formula	space group	case	theory	remark	result
Co₃Cr₂Mn	C2/m, monoclinic	with the lattice vectors of MnPt₂Co₃	DFT-HSE06	-	theoretical band gap 0.00 eV
Ga₂Co₄Fe₃	P-3m1, trigonal	-	SevenNet-l3i5 (machine-learned potential)	-	shear modulus (Hill average) 38.47 GPa; Young's modulus (Hill average) 106.5 GPa; elastic constant C11 258.5 GPa; elastic constant C12 128.0 GPa; elastic constant C13 80.95 GPa; elastic constant C33 286.6 GPa
FeIn₂BiO₆	R3, rhombohedral	-	DFT-r2SCAN	not the ground state	mean electron mass 2.57 electron masses
w-aluminum nitride	-	[11-20]–[1-100] shear strain: +1.12%	DFT-HSE06	-	mean distance to the nearest neighbour 1.884 Å; shortest distance from N to its first shell of neighbours 1.884 Å; longest distance from N to its first shell of neighbours 1.898 Å
AlPt₃Mn₂	P4mm, tetragonal	-	DFT-PBEsol	-	volume 14.5 Å³ per atom
ZnCaSSe	P6₃mc, hexagonal	-	DFT-r2SCAN	-	mean electron mass 0.18 electron masses
RhMnZrGe	F-43m, cubic	-	MS2	-	mean electron mass 1.97 electron masses
LiSr2AgP2	P-6m2	-	SOGGA11	-	elastic constant C13 20.87 GPa; elastic constant C33 67.24 GPa; elastic constant C44 31.13 GPa; Poisson's ratio (Hill average) 0.205; longitudinal speed of sound in a polycrystal 4.729 km/s; transverse speed of sound in a polycrystal 2.879 km/s
TaHfSeTe₃	Pm, monoclinic	biaxial ε∥ = -1%, (001) plane	optB88-vdW	-	theoretical band gap 0.00 eV
MnSiAl₂	I4/mmm, tetragonal	-	MACE-MPA-0 (machine-learned potential)	-	shear modulus (Hill average) 71.46 GPa; Young's modulus (Hill average) 176.1 GPa; elastic constant C11 193.9 GPa; elastic constant C12 101.8 GPa; elastic constant C13 37.60 GPa; elastic constant C33 244.3 GPa
Au₂Nb₃Ti₃	R32, rhombohedral	-	DFT (LDA)	-	density of states within about 0.2 eV of the Fermi level 0.668 states/eV per atom
LaLuP2	P4/mmm	P2/m order with 67% unlike pairs	TM	-	theoretical band gap 0.00 eV